First-principles data

Crystal	Theory	Result
tetragonal Cu2CdSiTe4(001)/cubic Si(100)	r2SCAN+rVV10	shortest distance across 2.29 Å; interface dipole 0.0504 eV
B2 PrCd(100)/monoclinic Ga2S3(010)	r2SCAN+rVV10	shortest distance across 2.66 Å
cubic ZrIr3(111)/hexagonal MoS2(0001)	r2SCAN+rVV10	shortest distance across 2.32 Å; interface dipole 0.0738 eV
hexagonal Ta2AlC(0001)/rhombohedral CaCN2(01-12), coincidence cell 2	r2SCAN+rVV10	shortest distance across 2.08 Å; interface dipole 2.04 eV
3C-Ag(110)/monoclinic LaNbO4(010)	r2SCAN+rVV10	shortest distance across 2.34 Å; interface dipole 0.628 eV
Im-3m W(100) on Fm-3m CaSe(100)	r2SCAN+rVV10	shortest distance across 2.67 Å; interface dipole 1.89 eV
orthorhombic Cu3Sn(001)/tetragonal Pb2ZrTiO6(100) [perovskite (110)]	r2SCAN+rVV10	shortest distance across 2.00 Å
P-3m1 Ta2C(0001) on Fm-3m Li3Sb(111)	r2SCAN+rVV10	shortest distance across 2.78 Å; interface dipole 2.94 eV
R-3m MoB2(10-11) on Fm-3m SrTe(100)	r2SCAN+rVV10	shortest distance across 2.57 Å; interface dipole 1.43 eV
tetragonal Fe2B(101)/SiO2(100) (P41212), coincidence cell 2	r2SCAN+rVV10	shortest distance across 1.96 Å
I4/mmm In(101) on P4/mmm NbRu(110), fit 3	r2SCAN+rVV10	shortest distance across 2.86 Å; contact potential -0.461 eV
fcc Cu(111)/orthorhombic CaBr2(010)	r2SCAN+rVV10	shortest distance across 2.58 Å; interface dipole -0.0387 eV
I4/mmm MoSi2(110) on I-42d ZnSiAs2(110)	r2SCAN+rVV10	shortest distance across 2.37 Å; interface dipole -0.570 eV
cubic TiN(100)/orthorhombic Ag2SO4(001)	r2SCAN+rVV10	shortest distance across 2.07 Å; interface dipole -2.00 eV
Pnma CoB(210) on C2/m Al2O3(100)	r2SCAN+rVV10	shortest distance across 2.16 Å; interface dipole 1.12 eV
P-3m1 TiTe2(0001) on Ia-3 La2O3(110)	r2SCAN+rVV10	shortest distance across 3.21 Å; interface dipole 0.821 eV
orthorhombic AuSn4(010)/cubic SiC2N4(100)	r2SCAN+rVV10	shortest distance across 2.13 Å
bct In(101)/cubic CrN(100)	r2SCAN+rVV10	shortest distance across 2.38 Å; interface dipole 0.0985 eV
α-Tl(0001)/cubic CdTe(111)B	r2SCAN+rVV10	shortest distance across 2.91 Å; interface dipole -0.676 eV
CsCl-type YAg(110)/cubic HfPdSn(110)	r2SCAN+rVV10	shortest distance across 2.78 Å; interface dipole -0.985 eV
fcc Co(111)/hexagonal Cr2AlC(0001)	r2SCAN+rVV10	shortest distance across 2.36 Å; contact potential 0.539 eV
tetragonal NbPd3(001)/hexagonal WSe2(0001)	r2SCAN+rVV10	shortest distance across 2.50 Å; interface dipole 0.414 eV
cubic VN(100)/rhombohedral RbHoS2(10-14), coincidence cell 2	r2SCAN+rVV10	shortest distance across 2.30 Å; interface dipole 0.662 eV
cubic TiN(100)/cubic InSb(100)	r2SCAN+rVV10	shortest distance across 2.98 Å; interface dipole -1.14 eV